First-principles data

Sr8As5Cl (#82) / r2SCAN+rVV10 / calculated minimum direct band gap 1.59 eV
ZrZnN2 (#33) / HSE / calculated minimum direct band gap 4.05 eV / calculated band gap with SOC 3.74 eV
Sr3Ga2O6 (I4/mmm) / HSEsol / calculated minimum direct band gap 3.66 eV / crystal density 5.70 g/cm³ / E_hull (compound itself excluded from the hull) 13 meV per atom
Rb3SbS3 (P213) / HSE / calculated minimum direct band gap 3.64 eV / calculated band gap with SOC 3.52 eV